Computed values

Formula; Method; Remark; Reaction energy for separately adsorbed reactants and products [eV]
CCCHO* → HCO* + C2* on Mo(110); rev-vdW-DF2; not checked against measurements; -0.46